{"compound": "Zn₆S₅Se", "space_group": "P3m1, No. 156", "method": "PBEsol", "lattice parameter a [Å]": 3.816, "lattice constant c [Å]": 18.74}
{"compound": "Ni₂WTi", "space_group": "P4/mmm, No. 123", "system": "(110)-oriented surface, 5.6 Å film", "method": "PBEsol", "surface energy per unit area [J m-2]": 2.70}
{"compound": "Al₅Mo", "space_group": "P6₃22, No. 182", "system": "neutral vacant Al site (Va_Al) (site 2 of 3), 48-atom cell, Al-rich", "method": "revTPSS", "remark": "doubtful: it includes the strain energy of another functional's geometry", "E_f [eV]": 2.19}
{"compound": "thortveitite-type In₂Ge₂O₇", "system": "(110)-oriented surface, 10.5 Å film", "method": "PBEsol", "surface energy per unit area [J m-2]": 0.91}
{"compound": "Sn₂CuAu", "space_group": "P3m1, No. 156", "system": "Ag dopant on a Cu site (Ag_Cu) (site 3 of 3), 1 in 9", "method": "r2SCAN", "remark": "doubtful: it includes the strain energy of another functional's geometry", "substitution energy [eV]": 0.28}
{"compound": "Pb3ZrTi2O9", "space_group": "P4mm", "method": "LDA", "lattice parameter a [Å]": 3.924, "lattice constant c [Å]": 12.37}
{"compound": "SnPbO₂", "space_group": "P4/nmm, No. 129", "system": "ultrathin sheet, 3 layers", "method": "PBE+D3(BJ)", "remark": "doubtful", "IP [eV]": 3.41}
{"compound": "TaZrC₂", "space_group": "P4/mmm, No. 123", "system": "(110)-oriented surface, 9.2 Å film", "method": "PBEsol", "density of states within about 0.2 eV of the Fermi energy [states/eV per atom]": 0.230}
{"compound": "ordered Sr₀.₂₅Ca₀.₇₅Mg₂", "space_group": "P3m1, No. 156", "system": "neutral vacant Mg site (Va_Mg) (site 4 of 4), 36-atom cell, from the pure elements", "method": "PBEsol", "E_f [eV]": 1.05}
{"compound": "TaFeS₄", "space_group": "P6̄m2, No. 187", "system": "neutral vacant Fe site (Va_Fe), 24-atom cell, from the pure elements", "method": "PET-OMat-S (machine-learned potential)", "remark": "doubtful: it includes the strain energy of another functional's geometry", "E_f [eV]": 0.95}
{"compound": "Sc₄Y₃N₇", "space_group": "R3m, No. 160", "system": "Zr dopant on an Y site (Zr_Y) (site 3 of 3), 1 in 9", "method": "PBEsol", "remark": "doubtful: it relaxed to a cell whose proportions differ from the given one's by over 8%", "substitution energy [eV]": -1.02}
{"compound": "GaP", "system": "(110)-oriented surface, 3.8 Å film", "method": "PBE", "IP [eV]": 5.49, "observed": "ionisation energy 5.98 eV (single crystal, (110) face, 1x1 surface)"}
{"compound": "filled skutterudite Ru₄LaP₁₂", "system": "Mn dopant on a Ru site (Mn_Ru), 1 in 8", "method": "r2SCAN+rVV10", "density of states within about 0.4 eV of the Fermi energy [states/eV per atom]": 0.138, "DOS spin polarization near EF [%]": -25.26, "cell spin magnetic moment [μ_B]": 2.313, "maximum local spin moment [μ_B]": 2.394}
{"compound": "PdRuSi₂", "space_group": "P2₁, No. 4", "system": "(001)-oriented surface, 9.4 Å film", "method": "PBE", "calculated band-gap energy [eV]": 0.00}
{"compound": "ordered PdGe₀.₅Si₀.₅", "space_group": "Pmn2₁, No. 31", "method": "PET-MAD-S 1.6 (machine-learned potential)", "volume [Å3/atom]": 15.5}
{"compound": "TiSiC₂", "space_group": "P3m1, No. 156", "system": "In dopant on a Si site (In_Si) (site 2 of 3), 1 in 9", "method": "PBEsol", "calculated maximum bandgap in the neighbourhood of the Fermi energy [eV]": 0.373, "calculated energy of the lowest unoccupied state relative to the highest occupied state [eV]": 0.000}